Relaxed structures from a DFT study of these cases:
- HfCl4 adsorbed on a full inhibitor layer of (dimethylamino)dimethyl(octyl)silane (bound by SiMe2(nOct)(NMe2) + H* → SiC10H23* + C2H7N; 2.8 per nm²) on amorphous SiO2 with 4.1 OH per nm²
- the reaction O-H* + HfCl4 → O-HfCl3* + HCl at a full inhibitor layer of (dimethylamino)dimethyl(octyl)silane (bound by SiMe2(nOct)(NMe2) + H* → SiC10H23* + C2H7N; 2.8 per nm²) on amorphous SiO2 with 4.1 OH per nm²
- the reaction O-[C10H23Si]* + HfCl4 → O-HfCl3* + [C10H23Si]Cl at a full inhibitor layer of (dimethylamino)dimethyl(octyl)silane (bound by SiMe2(nOct)(NMe2) + H* → SiC10H23* + C2H7N; 2.8 per nm²) on amorphous SiO2 with 4.1 OH per nm²
- HfCl4 adsorbed on a full inhibitor layer of (dimethylamino)dimethyl(octyl)silane (bound by SiMe2(nOct)(NMe2) + H* → SiC10H23* + C2H7N; 2.8 per nm²), less one molecule per cell, on amorphous SiO2 with 4.1 OH per nm²
- the reaction O-H* + HfCl4 → O-HfCl3* + HCl at a full inhibitor layer of (dimethylamino)dimethyl(octyl)silane (bound by SiMe2(nOct)(NMe2) + H* → SiC10H23* + C2H7N; 2.8 per nm²), less one molecule per cell, on amorphous SiO2 with 4.1 OH per nm²
- the reaction O-[C10H23Si]* + HfCl4 → O-HfCl3* + [C10H23Si]Cl at a full inhibitor layer of (dimethylamino)dimethyl(octyl)silane (bound by SiMe2(nOct)(NMe2) + H* → SiC10H23* + C2H7N; 2.8 per nm²), less one molecule per cell, on amorphous SiO2 with 4.1 OH per nm²

They can include metastable forms and reference structures, such as a clean host or a free molecule. Learned potentials proposed many of the starting structures, and made any amorphous part.

A slab (C30H78O60Si32), relaxed in r2SCAN+rVV10 with the first 34 atoms held:
200
Lattice="12.0481 0 0 -0.1842 12.0409 0 0 0 32.5" pbc="T T F"
H 6.495 8.504 6
H 1.397 2.37 6.221
H 5.891 4.253 6.189
H 11.44 11.547 6.236
O 0.269 11.591 6.618
O 0.771 2.226 6.933
O 8.161 3.645 7.092
H 10.633 4.226 7.212
Si 6.606 3.958 7.436
Si 6.571 8.685 7.449
Si 0.771 0.764 7.654
O 7.192 10.182 7.744
H 2.94 4.14 7.884
Si 9.444 3.98 8.027
O 5.941 2.668 8.148
O 7.549 7.546 8.092
O 5.076 8.57 8.086
O 2.237 0.405 8.21
O 6.488 5.182 8.481
O 9.145 0.083 8.704
O 11.695 0.874 8.784
O 9.067 5.368 8.81
O 3.884 10.753 8.875
O 9.703 2.679 8.951
Si 7.654 6.183 8.968
Si 7.948 10.878 9.001
Si 3.326 0.06 9.347
Si 10.2 1.178 9.301
Si 4.285 9.267 9.312
O 8.806 9.659 9.647
O 2.968 8.441 9.835
O 6.863 11.426 10.101
O 5.329 9.28 10.562
O 2.308 11.819 10.685
Si 3.01 4.298 9.331
O 3.023 5.894 9.464
O 4.472 1.162 9.659
Si 5.361 2.515 9.663
O 4.374 3.741 9.99
O 1.793 3.61 10.156
O 7.311 6.458 10.521
Si 2.856 7.023 10.574
O 6.537 2.635 10.781
O 10.355 1.103 10.904
Si 9.184 9.472 11.217
O 1.411 6.793 11.277
O 10.674 10.004 11.461
O 11.732 3.279 11.577
O 4.131 7.038 11.591
Si 1.299 3.321 11.674
Si 7.098 11.5 11.707
O 9.045 3.171 11.771
O 9.001 7.964 11.75
Si 10.455 2.358 11.938
Si 4.972 8.404 11.92
O 7.959 0.872 12.018
Si 7.605 2.444 11.986
Si 7.662 7.07 11.968
Si 2.004 0.3 12.13
O 8.16 10.357 12.107
O 1.971 1.933 12.216
O 0.313 11.835 12.324
O 6.409 7.964 12.518
O 1.703 4.582 12.65
Si 1.174 6.125 12.739
O 5.858 11.351 12.736
Si 11.424 10.611 12.753
O 3.99 9.275 12.861
O 7.953 5.923 13.051
O 11.706 6.155 13.325
O 0.282 9.376 13.277
O 2.732 11.625 13.268
O 10.751 1.806 13.423
O 7.059 2.784 13.473
O 1.943 7.181 13.726
O 10.351 11.222 13.819
Si 3.369 10.296 13.956
Si 1.156 8.496 14.317
H 7.91 10.277 14.364
Si 5.938 11.332 14.394
Si 10.257 0.674 14.463
O 9.339 4.237 14.504
Si 8.584 5.678 14.519
O 8.693 0.958 14.723
H 4.603 6.395 14.727
Si 7.365 1.896 14.825
Si 11.272 6.551 14.863
O 9.684 6.843 14.856
O 2.281 9.504 14.879
O 7.114 10.343 14.902
O 4.545 10.739 14.949
O 6.184 0.795 14.954
H 5.385 7.964 14.992
H 10.078 4.137 15.118
O 0.067 7.869 15.346
C 4.963 7.089 15.491
H 1.956 3.588 15.642
O 7.447 5.659 15.65
H 2.693 5.189 15.77
O 11.053 0.777 15.852
O 11.597 5.333 15.867
H 10.571 9.667 15.923
H 7.456 3.755 16.045
O 7.346 2.8 16.15
H 4.1 7.43 16.072
C 2.183 4.404 16.335
H 1.303 11.363 16.432
Si 6.251 6.339 16.597
H 9.133 10.3 16.73
C 10.215 10.166 16.823
H 5.233 4.119 16.977
H 2.884 4.023 17.078
Si 0.619 5.022 17.122
H 7.163 8.565 17.092
Si 11.052 11.795 17.161
C 0.847 11.66 17.384
H 11.632 2.839 17.48
H 1.393 0.641 17.574
C 5.614 4.921 17.611
H 1.45 7.3 17.557
C 6.963 7.67 17.693
H 10.391 9.488 17.663
H 9.064 7.216 17.834
H 3.397 10.714 17.89
C 11.862 3.689 18.127
C 0.792 6.611 18.101
H 11.848 7.079 18.069
H 6.4 4.492 18.237
H 1.127 9.69 18.236
H 4.809 5.251 18.265
H 9.406 0.862 18.389
H 6.147 7.956 18.376
C 8.205 7.303 18.511
C 1.331 10.736 18.502
H 10.927 4.027 18.583
C 10.401 0.492 18.655
C 2.816 10.917 18.798
H 0.469 3.334 18.926
H 8.084 6.318 18.98
H 3.32 6.715 19.008
H 2.99 11.974 19.035
H 10.955 1.314 19.109
H 8.49 9.335 19.153
H 2.838 5.054 19.287
H 0.764 10.929 19.423
H 10.084 11.758 19.415
H 10.656 8.179 19.537
C 1.264 6.503 19.554
C 8.514 8.331 19.595
H 5.431 10.444 19.613
C 2.72 6.075 19.67
H 3.358 9.009 19.657
H 1.148 7.476 20.043
C 3.333 10.066 19.951
H 0.627 5.809 20.114
C 9.855 8.121 20.285
H 7.707 8.313 20.341
C 4.708 10.508 20.436
H 5.32 6.512 20.463
H 4.939 4.82 20.688
H 9.906 7.106 20.702
H 4.655 11.569 20.708
H 2.627 10.129 20.792
H 9.962 10.145 20.974
C 4.779 5.815 21.119
C 3.293 6.152 21.079
H 0.217 9.201 21.145
H 5.436 8.685 21.328
C 10.131 9.142 21.381
H 3.138 7.163 21.477
H 7.252 10.416 21.52
C 5.22 9.717 21.632
H 2.741 5.474 21.741
H 0.498 11.655 21.795
H 7.121 4.704 21.944
H 7.376 6.434 21.901
C 11.54 9.05 21.954
H 9.401 9.018 22.19
H 10.841 11.803 22.218
H 11.707 8.032 22.327
C 6.46 10.328 22.272
H 4.426 9.648 22.387
C 6.905 5.633 22.484
C 5.398 5.859 22.509
H 6.228 11.351 22.589
C 11.819 11.504 22.599
H 5.185 6.827 22.979
H 4.925 5.101 23.144
C 11.828 10.053 23.069
H 7.238 8.51 23.155
H 0.213 0.145 23.411
C 6.962 9.522 23.461
H 0.757 9.826 23.506
H 8.607 5.448 23.828
C 7.524 5.574 23.874
H 11.095 9.921 23.872
H 7.839 9.981 23.923
H 6.189 9.433 24.228
H 7.115 4.738 24.447
H 7.318 6.488 24.436

A slab (C30Cl4H78HfO60Si32), relaxed in r2SCAN+rVV10 with the first 34 atoms held:
205
Lattice="12.0481 0 0 -0.1842 12.0409 0 0 0 32.5" pbc="T T F"
H 6.495 8.504 6
H 1.397 2.37 6.221
H 5.891 4.253 6.189
H 11.44 11.547 6.236
O 0.269 11.591 6.618
O 0.771 2.226 6.933
O 8.161 3.645 7.092
H 10.633 4.226 7.212
Si 6.606 3.958 7.436
Si 6.571 8.685 7.449
Si 0.771 0.764 7.654
O 7.192 10.182 7.744
H 2.94 4.14 7.884
Si 9.444 3.98 8.027
O 5.941 2.668 8.148
O 7.549 7.546 8.092
O 5.076 8.57 8.086
O 2.237 0.405 8.21
O 6.488 5.182 8.481
O 9.145 0.083 8.704
O 11.695 0.874 8.784
O 9.067 5.368 8.81
O 3.884 10.753 8.875
O 9.703 2.679 8.951
Si 7.654 6.183 8.968
Si 7.948 10.878 9.001
Si 3.326 0.06 9.347
Si 10.2 1.178 9.301
Si 4.285 9.267 9.312
O 8.806 9.659 9.647
O 2.968 8.441 9.835
O 6.863 11.426 10.101
O 5.329 9.28 10.562
O 2.308 11.819 10.685
Si 3.008 4.295 9.328
O 3.009 5.889 9.467
O 4.472 1.162 9.659
Si 5.359 2.515 9.66
O 4.373 3.741 9.992
O 1.788 3.589 10.133
O 7.331 6.447 10.528
Si 2.842 7.023 10.573
O 6.549 2.629 10.764
O 10.338 1.097 10.912
Si 9.193 9.489 11.217
O 1.384 6.799 11.258
O 10.667 10.05 11.485
O 11.733 3.265 11.57
O 4.122 7.03 11.585
Si 1.304 3.319 11.658
O 9.015 7.98 11.742
Si 7.089 11.495 11.703
O 9.042 3.176 11.799
Si 10.452 2.354 11.938
Si 4.972 8.393 11.915
Si 7.588 2.453 11.993
Si 7.685 7.074 11.969
Si 2.007 0.302 12.135
O 7.922 0.873 12.072
O 8.16 10.363 12.104
O 1.978 1.937 12.21
O 0.31 11.858 12.37
O 6.409 7.939 12.515
O 1.708 4.596 12.606
Si 1.161 6.133 12.727
O 5.831 11.285 12.689
O 3.977 9.262 12.841
Si 11.373 10.668 12.803
O 8.047 5.947 13.06
O 2.75 11.629 13.256
O 11.72 6.1 13.381
O 0.172 9.417 13.385
O 10.706 1.897 13.469
O 7.024 2.849 13.454
O 1.914 7.232 13.675
O 10.265 11.326 13.811
Si 3.372 10.289 13.94
Si 1.127 8.515 14.335
H 7.937 10.305 14.311
Si 5.933 11.308 14.344
Si 10.214 0.756 14.528
H 9.851 3.961 14.464
Si 8.515 5.827 14.604
O 6.131 0.796 14.803
O 8.677 1.163 14.838
Si 7.249 1.957 14.816
H 4.469 6.677 14.829
O 9.06 4.289 14.913
Si 11.337 6.505 14.943
O 9.757 6.828 14.91
O 2.275 9.515 14.854
O 7.158 10.396 14.87
O 4.561 10.703 14.93
H 5.218 8.271 15.027
H 2.092 3.565 15.145
H 2.728 5.216 15.217
O 0.122 7.834 15.408
O 7.338 6.098 15.613
C 4.828 7.404 15.56
C 2.36 4.383 15.819
O 11.073 0.793 15.876
O 11.687 5.294 15.931
H 10.512 9.742 15.975
O 6.965 2.838 16.118
H 3.979 7.743 16.158
H 3.186 4.027 16.439
H 9.116 4.022 16.472
H 1.261 10.795 16.524
Si 6.184 6.726 16.614
H 5.368 4.465 16.89
Si 0.931 4.852 16.913
C 10.214 10.241 16.898
H 9.135 10.417 16.86
H 1.669 0.388 17.104
H 11.958 2.652 17.236
H 7.131 8.919 17.17
Si 11.163 11.817 17.193
C 0.948 11.492 17.306
H 1.995 6.995 17.478
C 5.614 5.254 17.604
C 6.912 8.008 17.738
H 10.407 9.543 17.717
Cl 9.058 3.908 17.825
H 8.991 7.433 17.814
C 0.411 3.369 17.887
Hf 6.67 2.51 18.032
C 1.405 6.263 18.045
Cl 7.454 0.328 18.058
Cl 4.366 2.113 18.141
H 4.736 5.447 18.217
H 1.293 2.88 18.31
H 6.427 4.979 18.289
H 3.164 9.785 18.341
H 3.402 11.516 18.255
H 0.521 6.804 18.4
H 6.117 8.287 18.446
C 8.152 7.551 18.512
H 9.996 1.341 18.574
H 11.782 3.612 18.706
C 1.375 10.963 18.684
C 10.774 0.604 18.763
C 2.882 10.733 18.817
H 2.893 4.926 18.903
H 0.832 10.039 18.926
H 7.991 6.561 18.958
C 2.227 5.735 19.232
H 3.652 7.347 19.176
H 8.597 9.536 19.215
H 11.593 1.107 19.277
H 1.075 11.69 19.447
H 10.171 11.901 19.446
H 10.652 8.117 19.549
C 8.541 8.518 19.622
H 5.185 11.781 19.781
C 3.071 6.796 19.93
H 5.38 10.052 19.907
H 1.557 5.266 19.96
Cl 7.059 3.23 20.273
C 9.854 8.166 20.304
C 3.372 10.775 20.263
H 2.414 7.54 20.396
H 7.735 8.539 20.366
C 4.883 10.913 20.374
H 4.677 5.474 20.475
H 9.787 7.158 20.734
H 3.023 9.893 20.817
H 2.916 11.643 20.756
H 5.291 7.952 20.89
H 10.258 10.168 20.946
C 4.027 6.212 20.962
H 0.33 8.906 21.227
H 7.275 0.268 21.279
H 7.437 10.596 21.327
C 10.251 9.163 21.383
C 4.894 7.262 21.646
H 3.461 5.652 21.717
H 6.726 6.146 21.73
C 5.398 11.093 21.796
C 6.892 11.393 21.846
H 0.76 11.365 21.864
C 11.607 8.865 22.009
H 9.484 9.18 22.167
H 4.272 7.875 22.31
H 4.851 11.916 22.274
C 6.059 6.668 22.428
H 11.606 7.836 22.387
H 5.181 10.198 22.391
H 11.149 11.678 22.374
H 7.138 8.522 22.525
C 0.06 11.272 22.699
H 5.689 5.901 23.119
H 8.776 6.716 23.126
C -0.058 9.817 23.14
C 6.852 7.711 23.204
C 7.429 11.543 23.262
H 8.501 11.75 23.266
H 0.425 11.903 23.511
H 0.895 9.493 23.569
H 7.115 0.323 23.784
H 7.263 10.633 23.845
C 8.097 7.141 23.87
H 11.249 9.736 23.943
H 6.203 8.17 23.959
H 8.646 7.908 24.421
H 7.839 6.345 24.572

A slab (C30Cl3H77HfO60Si32), relaxed in r2SCAN+rVV10 with the first 34 atoms held:
203
Lattice="12.0481 0 0 -0.1842 12.0409 0 0 0 32.5" pbc="T T F"
H 6.495 8.504 6
H 1.397 2.37 6.221
H 5.891 4.253 6.189
H 11.44 11.547 6.236
O 0.269 11.591 6.618
O 0.771 2.226 6.933
O 8.161 3.645 7.092
H 10.633 4.226 7.212
Si 6.606 3.958 7.436
Si 6.571 8.685 7.449
Si 0.771 0.764 7.654
O 7.192 10.182 7.744
H 2.94 4.14 7.884
Si 9.444 3.98 8.027
O 5.941 2.668 8.148
O 7.549 7.546 8.092
O 5.076 8.57 8.086
O 2.237 0.405 8.21
O 6.488 5.182 8.481
O 9.145 0.083 8.704
O 11.695 0.874 8.784
O 9.067 5.368 8.81
O 3.884 10.753 8.875
O 9.703 2.679 8.951
Si 7.654 6.183 8.968
Si 7.948 10.878 9.001
Si 3.326 0.06 9.347
Si 10.2 1.178 9.301
Si 4.285 9.267 9.312
O 8.806 9.659 9.647
O 2.968 8.441 9.835
O 6.863 11.426 10.101
O 5.329 9.28 10.562
O 2.308 11.819 10.685
Si 3.014 4.297 9.33
O 3.036 5.894 9.457
O 4.474 1.16 9.66
Si 5.364 2.513 9.666
O 4.377 3.738 9.992
O 1.796 3.613 10.155
O 7.305 6.461 10.516
Si 2.858 7.02 10.568
O 6.533 2.625 10.798
O 10.335 1.092 10.906
Si 9.182 9.468 11.216
O 1.407 6.785 11.255
O 10.667 10.007 11.462
O 11.722 3.266 11.555
O 4.128 7.035 11.59
Si 1.289 3.318 11.668
O 8.997 7.962 11.748
Si 7.091 11.492 11.706
O 9.039 3.162 11.792
Si 10.451 2.348 11.938
Si 4.971 8.4 11.919
Si 7.596 2.443 12.01
Si 7.662 7.06 11.967
Si 1.995 0.297 12.13
O 7.934 0.865 12.072
O 8.156 10.353 12.106
O 1.961 1.93 12.21
O 0.303 11.831 12.329
O 6.406 7.954 12.52
O 1.675 4.581 12.646
Si 1.147 6.126 12.716
O 5.839 11.313 12.713
O 3.978 9.275 12.845
Si 11.406 10.612 12.762
O 7.974 5.898 13.025
O 11.671 6.177 13.277
O 0.249 9.373 13.295
O 2.723 11.623 13.266
O 10.755 1.81 13.425
O 7.068 2.802 13.506
O 1.913 7.176 13.709
O 10.322 11.228 13.818
Si 3.355 10.288 13.947
Si 1.131 8.483 14.319
H 7.887 10.212 14.304
Si 5.932 11.301 14.366
Si 10.293 0.68 14.484
Si 8.498 5.713 14.551
H 4.389 6.623 14.647
O 9.156 4.229 14.684
O 8.749 1.034 14.822
Si 7.375 1.894 14.834
Si 11.257 6.532 14.832
O 6.199 0.776 14.897
O 9.671 6.818 14.859
H 5.227 8.163 14.926
O 2.269 9.488 14.861
O 7.122 10.336 14.877
O 4.536 10.733 14.938
H 9.987 4.19 15.175
C 4.78 7.295 15.413
O 0.049 7.842 15.352
O 7.296 5.942 15.562
O 11.176 0.746 15.819
O 11.619 5.266 15.751
H 3.94 7.656 16.013
H 0.651 2.567 16.2
O 7.199 2.717 16.22
H 10.515 9.688 16.186
H 2.128 3.537 16.259
Si 6.062 6.511 16.483
H 5.172 4.233 16.58
H 1.18 10.542 16.709
C 1.225 3.265 16.813
H 9.111 10.516 16.873
H 1.768 0.178 16.99
C 10.173 10.305 17.019
Si 0.214 4.767 17.21
H 2.016 6.431 17.196
H 6.857 8.698 17.248
Si 11.201 11.848 17.19
C 5.36 5.002 17.332
C 0.957 11.395 17.355
H 8.83 7.288 17.642
H 1.542 2.735 17.714
C 6.724 7.721 17.73
H 10.146 3.652 17.818
H 4.426 5.195 17.86
H 10.269 9.702 17.927
Hf 6.546 2.195 17.95
C 1.29 6.102 17.952
Cl 7.326 0.025 18.102
H 6.09 4.671 18.084
H 0.695 6.989 18.205
Cl 4.255 1.943 18.296
C 10.791 4.402 18.284
H 10.194 5.306 18.429
C 8.032 7.289 18.396
H 3.434 11.274 18.36
H 9.881 1.268 18.526
H 5.947 7.869 18.494
H 2.923 9.607 18.507
C 10.868 0.823 18.66
H 7.958 6.256 18.764
C 1.352 11.064 18.801
H 11.579 1.629 18.852
H 2.602 4.683 18.921
H 3.571 7.091 19.013
C 2.8 10.603 18.95
C 2.037 5.585 19.188
H 8.415 9.238 19.207
H 0.676 10.304 19.219
H 11.064 4.024 19.271
H 10.548 7.883 19.343
H 1.21 11.957 19.421
H 10.825 0.201 19.559
C 8.43 8.197 19.551
Cl 7.635 3.275 19.709
C 2.998 6.595 19.809
H 1.321 5.264 19.954
H 5.266 9.831 19.972
H 5.137 11.569 19.952
C 9.794 7.876 20.143
H 4.604 5.241 20.251
H 2.427 7.391 20.303
H 7.666 8.129 20.334
C 3.293 10.61 20.398
H 9.793 6.854 20.544
C 4.81 10.68 20.499
C 3.969 5.953 20.793
H 5.224 7.703 20.812
H 10.172 9.871 20.822
H 2.909 9.737 20.942
H 2.879 11.49 20.907
H 0.294 8.69 20.99
C 10.212 8.855 21.232
H 7.375 10.276 21.369
H 7.048 11.99 21.442
H 3.411 5.355 21.525
H 6.698 5.864 21.475
C 4.851 6.957 21.525
C 11.601 8.575 21.793
H 0.602 11.15 21.769
C 5.353 10.758 21.919
H 9.478 8.829 22.048
C 6.852 11.04 21.954
H 11.652 7.525 22.108
C 6.038 6.313 22.23
H 4.244 7.515 22.249
H 11.005 11.325 22.38
H 7.096 8.165 22.472
H 5.144 9.824 22.454
H 4.824 11.548 22.466
C -0.045 10.956 22.627
H 5.691 5.482 22.857
H 8.771 6.339 22.86
C -0.061 9.47 22.968
C 6.837 7.291 23.08
H 0.928 9.173 23.33
C 7.423 11.091 23.364
H 8.498 11.287 23.355
H 0.325 11.55 23.465
C 8.107 6.682 23.658
H 11.291 9.291 23.796
H 6.201 7.668 23.889
H 7.261 10.146 23.888
H 6.946 11.879 23.952
H 7.877 5.819 24.288
H 8.66 7.401 24.265

A slab (C30H78O60Si32), relaxed in r2SCAN+rVV10 with the first 34 atoms held:
200
Lattice="12.0481 0 0 -0.1842 12.0409 0 0 0 32.5" pbc="T T F"
H 6.495 8.504 6
H 1.397 2.37 6.221
H 5.891 4.253 6.189
H 11.44 11.547 6.236
O 0.269 11.591 6.618
O 0.771 2.226 6.933
O 8.161 3.645 7.092
H 10.633 4.226 7.212
Si 6.606 3.958 7.436
Si 6.571 8.685 7.449
Si 0.771 0.764 7.654
O 7.192 10.182 7.744
H 2.94 4.14 7.884
Si 9.444 3.98 8.027
O 5.941 2.668 8.148
O 7.549 7.546 8.092
O 5.076 8.57 8.086
O 2.237 0.405 8.21
O 6.488 5.182 8.481
O 9.145 0.083 8.704
O 11.695 0.874 8.784
O 9.067 5.368 8.81
O 3.884 10.753 8.875
O 9.703 2.679 8.951
Si 7.654 6.183 8.968
Si 7.948 10.878 9.001
Si 3.326 0.06 9.347
Si 10.2 1.178 9.301
Si 4.285 9.267 9.312
O 8.806 9.659 9.647
O 2.968 8.441 9.835
O 6.863 11.426 10.101
O 5.329 9.28 10.562
O 2.308 11.819 10.685
Si 3.012 4.298 9.33
O 3.02 5.893 9.466
O 4.471 1.162 9.658
Si 5.362 2.514 9.664
O 4.377 3.742 9.989
O 1.796 3.61 10.155
O 7.317 6.452 10.523
Si 2.852 7.024 10.574
O 6.533 2.621 10.788
O 10.35 1.101 10.904
Si 9.176 9.472 11.22
O 1.402 6.803 11.271
O 10.66 10.012 11.471
O 11.725 3.281 11.559
O 4.125 7.035 11.592
Si 1.291 3.323 11.67
Si 7.093 11.504 11.705
O 9.04 3.171 11.765
O 9.001 7.964 11.755
Si 10.451 2.362 11.932
Si 4.976 8.397 11.918
O 7.965 0.868 12.039
Si 7.604 2.44 11.994
Si 7.669 7.059 11.972
Si 1.996 0.302 12.127
O 8.142 10.35 12.107
O 1.966 1.937 12.215
O 0.3 11.847 12.317
O 6.409 7.946 12.518
O 1.679 4.592 12.645
Si 1.147 6.135 12.73
O 5.838 11.372 12.715
Si 11.41 10.627 12.759
O 3.999 9.269 12.861
O 7.974 5.912 13.053
O 11.678 6.175 13.314
O 0.273 9.398 13.287
O 2.716 11.616 13.262
O 10.756 1.82 13.417
O 7.067 2.79 13.481
O 1.912 7.184 13.728
O 10.336 11.241 13.823
Si 3.365 10.29 13.946
Si 1.133 8.504 14.326
H 7.906 10.295 14.324
Si 5.929 11.347 14.371
Si 10.274 0.699 14.474
O 9.348 4.187 14.493
Si 8.583 5.622 14.522
O 8.721 1.008 14.783
Si 7.366 1.916 14.847
Si 11.275 6.538 14.873
O 9.677 6.777 14.912
O 2.288 9.488 14.87
O 7.107 10.352 14.859
O 4.538 10.759 14.932
O 6.199 0.799 14.951
H 4.695 6.873 15.033
H 2.129 3.672 15.104
H 10.097 4.094 15.096
H 5.833 8.232 15.123
O 0.025 7.888 15.348
O 7.411 5.567 15.625
C 5.29 7.49 15.712
O 11.131 0.791 15.831
O 11.667 5.312 15.841
H 1.018 2.546 15.895
H 7.337 3.787 16.05
C 1.704 3.38 16.067
H 10.117 9.735 16.053
O 7.283 2.825 16.167
H 2.453 6.546 16.152
H 0.983 10.864 16.347
H 4.603 8.034 16.368
H 8.764 10.719 16.635
H 2.527 3.017 16.69
Si 6.483 6.47 16.695
Si 0.842 4.815 16.875
C 9.783 10.394 16.858
H 8.384 7.938 16.964
C 2.029 6.233 17.108
H 3.425 11.113 17.096
H 4.965 4.568 17.195
Si 10.954 11.805 17.157
C 0.622 11.102 17.354
H 2 0.85 17.615
H 1.554 7.102 17.571
H 2.866 5.927 17.738
C 7.668 7.52 17.681
C 5.633 5.213 17.771
H 9.739 9.79 17.767
H 0.509 10.126 17.849
H 11.143 3.709 18.113
H 7.141 8.387 18.099
H 5.838 10.964 18.122
C 3.034 11.189 18.115
C 1.691 11.911 18.089
H 6.354 4.571 18.283
C -0.036 4.296 18.442
H 9.54 1.074 18.504
H 5.04 5.719 18.538
H 8.732 5.779 18.453
H 10.397 7.543 18.498
H 2.868 10.158 18.451
C 10.569 0.728 18.638
H 4.501 0.8 18.654
H 11.199 1.595 18.832
C 8.415 6.774 18.795
H 1.254 2.633 18.888
H 11.597 5.182 18.933
C 4.078 11.833 19.015
H 1.547 0.068 19.118
C 5.356 11.008 19.107
C 9.646 7.52 19.301
H 8.132 10.664 19.332
H 3.5 3.006 19.423
C 0.801 3.471 19.429
H 5.091 9.973 19.362
H 10.597 0.094 19.528
H 9.375 8.562 19.491
H 2.223 5.109 19.558
H 7.73 6.593 19.632
H 6.828 0.512 19.888
H 0.264 6.978 19.929
H 1.755 8.934 19.905
H 5.791 3.001 20.022
H 3.66 11.959 20.023
C 1.916 4.241 20.149
C 6.344 11.529 20.143
H 0.148 3.012 20.179
H 11.405 9.362 20.177
C 7.584 10.657 20.281
H 8.296 3.051 20.414
C 3.141 3.369 20.395
H 7.275 9.617 20.443
H 10.204 5.818 20.494
H 4.455 5.051 20.625
C 10.26 6.911 20.56
C 11.715 7.318 20.786
C 1.37 9.208 20.894
H 2.853 2.471 20.956
C -0.105 8.816 20.961
H 1.457 10.297 20.961
C 5.584 3.279 21.063
C 4.287 4.078 21.103
H 1.542 4.649 21.094
H 6.87 4.995 21.108
H 5.839 11.595 21.116
H 9.005 0.092 21.276
H 9.653 7.189 21.43
C 8.499 11.099 21.414
C 8.086 3.255 21.468
H 9.394 10.476 21.478
H 5.455 2.333 21.603
C 6.784 4.03 21.622
H 0.06 6.783 21.656
H 8.936 3.805 21.876
H 2.277 7.477 21.853
H 3.266 8.931 21.909
H 11.513 9.144 21.916
H 8.031 2.293 21.982
C 2.24 8.562 21.964
H 4.011 4.297 22.142
H 7.982 11.04 22.376
H 6.612 4.263 22.679
H 1.861 8.781 22.966
